rock-salt ScS [Fm-3m, no. 225], uniaxial [110] strain of +1.2% by LDA (remark: without LO-TO splitting) -> highest optical phonon frequency at Γ 342 cm-1
Ni3Ag3Sn2 intermetallic [P-6m2, no. 187] by PBEsol (remark: without LO-TO splitting) -> highest optical phonon frequency at Γ 214 cm-1
PtSeTe [P-3m1], -2.25% uniaxial strain along [1-100] by HSE06+D3(BJ) (remark: without LO-TO splitting) -> highest optical phonon frequency at Γ 232 cm-1
SrBr3 (strontium bromide) [P-1, no. 2] by PBEsol (remark: without LO-TO splitting) -> highest optical phonon frequency at Γ 213 cm-1
CaLaIr intermetallic [P3m1, no. 156] by HSE06 (remark: without LO-TO splitting) -> highest optical phonon frequency at Γ 180 cm-1
Cu3In2ScO6 [C2/m] by PET-OMat-S (machine-learned potential) (remark: without LO-TO splitting) -> highest optical phonon frequency at Γ 643 cm-1
KTaP2 (potassium tantalum phosphide) [I-42d, no. 122] by PBEsol (remark: without LO-TO splitting) -> highest optical phonon frequency at Γ 485 cm-1
cubic CdCsCl3 by r²SCAN (remark: without LO-TO splitting) -> highest optical phonon frequency at Γ 235 cm-1
Rb2Na2ThO4 (rubidium sodium thorium oxide) [C2/m, no. 12] by PBEsol (remark: without LO-TO splitting) -> highest optical phonon frequency at Γ 515 cm-1
MgTi2Cu3 [P4/mmm] by HSE06 (remark: without LO-TO splitting) -> highest optical phonon frequency at Γ 247 cm-1
HgZn3Se2Te2 [R3m], +1% uniaxial strain along [1-100] by Stillinger-Weber (force field) (remark: without LO-TO splitting) -> highest optical phonon frequency at Γ 310 cm-1
ZnAsS3 [C2/m, no. 12] by r2SCAN+D3(BJ) (remark: without LO-TO splitting) -> highest optical phonon frequency at Γ 427 cm-1
ordered Mg0.2Cd0.8O [I4/m, no. 87] by HSE06 (remark: without LO-TO splitting) -> highest optical phonon frequency at Γ 447 cm-1
NbO (niobium oxide) [Pm-3m, no. 221], +1% uniaxial deformation along [111], cell otherwise fixed by N12 (remark: without LO-TO splitting) -> highest optical phonon frequency at Γ 539 cm-1
Ge5C3 [R3m, no. 160] by MACE-MPA-0 (machine-learned potential) (remark: without LO-TO splitting) -> highest optical phonon frequency at Γ 588 cm-1
TlBr2I [C2/m] by LDA (remark: without LO-TO splitting) -> highest optical phonon frequency at Γ 173 cm-1